Crystal; Space group; Functional; Remark; ΔH_mix relative to Hf₂RuZn (P4/mmm) and Nb₂RuZn (P4/mmm) [meV atom⁻¹]
tetragonal Hf-Nb-Ru-Zn compound HfNb₃Ru₂Zn₂; I4mm; r2SCAN; doubtful: the cell and its end members may not have kept one structure; 41.17